Simulation summary

We ran RPBE on GB diffusion of Ge in the Σ5 (210)[001] symmetric tilt GB of fcc Al (remark: the same calculation in r2SCAN missed its lab check) and found that its excess energy of Ge on a substitutional site over the most favorable Ge configuration there is 0.00 eV, its energy difference between the substitutional Ge–vacancy pair on Al sites and the most stable state of Ge there is 0.35 eV and its energy penalty for Ge as an interstitial or interstitialcy relative to its most stable state there is 0.19 eV.